## Si(110), with one H on each top Si atom, etch step (*Si)SiF3 + HF(g) + HF(g) → *SiH + HF(g) + SiF4(g) (HF breaking the last Si-Si back bond, with a second HF as the proton's relay; once the site has reacted with 2 HF), 1.25 nm² cell
RPBE//r²SCAN+rVV10 results
remark: r2SCAN+rVV10 missed its lab check on barriers
intrinsic activation barrier (referenced to the adsorbed reactants): 2.04 eV
transition state energy E_TS referenced to the free reactants: 1.84 eV

## amorphous SiO2 (4.1 OH/nm²), etch step (*O)2SiF2 + HF(g) → (*O)SiF3 + *OH (HF breaking the Si-O back bond; once the site has reacted with 1 HF), at a site where one Si atom starts bonded to F at 1.57, F at 1.58, O at 1.59, O at 1.61 Å, 1.45 nm² cell
HSE06-D3(BJ)//r²SCAN+rVV10 results
remark: r2SCAN+rVV10 missed its lab check on barriers; one patch of a glass that a learned potential made; one site of one small amorphous model; the surface is metastable, as it has a lower form
ΔE‡ relative to the adsorbed state: 1.43 eV
apparent activation barrier relative to the separated reactants: 0.83 eV
energy barrier for the back reaction: 1.41 eV